| Compound | System | Functional | Remark | Quadrupole coupling C_Q of ¹⁷O [MHz] |
|---|---|---|---|---|
| amorphous InGaZnO$_{4}$ | O atom (bonded to 1 In, 1 Ga and 1 Zn; 2.74 Å from the defect) at interstitial H (charge -1; as a hydroxyl; nearest metals Ga at 2.4 Å, In at 2.6 Å, Ga at 2.7 Å, Zn at 2.8 Å and In at 3.3 Å) | HSE06 on r2SCAN geometries | such values missed their lab check; a learned potential made the glass; it may ionize in a larger cell; metals trap two of the electrons, and in HSE06 such forms are almost never as stable as charge +1 | 6.31 |
| amorphous In-Ga-Zn oxide (In:Ga:Zn = 3:1:2) | O atom (bonded to 1 Ga and 3 Zn; 3.78 Å from the defect) at interstitial H (charge -1; as H on metal; nearest metals Zn at 1.7 Å, Ga at 1.8 Å, In at 2.6 Å, Ga at 3.2 Å and Zn at 3.2 Å) | LAK on r2SCAN geometries | such values missed their lab check; a learned potential made the glass; usually not the lowest form at this charge | -0.78 |
| amorphous indium gallium zinc oxide with an atomic ratio of In:Ga:Zn = 4:2:3 | O atom (bonded to 3 In; 2.86 Å from the defect) at an O vacancy (charge +2; the missing O was bonded to 3 In; nearest metals In at 2.3 Å, In at 2.4 Å, In at 2.7 Å, Ga at 3.0 Å and Zn at 3.1 Å) | LAK on r2SCAN geometries | such values missed their lab check; a learned potential made the glass; includes a lasting rearrangement of the glass | 4.97 |
| amorphous InGaO_x (In/Ga = 3/1) | O atom (bonded to 2 In and 1 Ga; 2.60 Å from the defect) at interstitial H (charge -1; as a hydroxyl; nearest metals In at 2.6 Å, In at 2.6 Å, In at 2.6 Å, In at 2.8 Å and In at 3.1 Å) | HSE06 on r2SCAN geometries | such values missed their lab check; a learned potential made the glass; it may ionize in a larger cell; metals trap two of the electrons, and in HSE06 such forms are almost never as stable as charge +1; includes a lasting rearrangement of the glass | 6.01 |